CsI (cesium iodide) in No. 225, (001)-plane biaxial strain: +3%, cell clamped out of plane by HSE06@PBE -> calculated minimum direct band gap 4.777 eV; vs observed: unstrained CsI (Pm-3m): band gap = 6.1 eV (300 K, Tl-activated scintillator)
Ge15 Si1 in No. 156 by DFT (PBEsol) -> mean atomic volume 23 Å³ per atom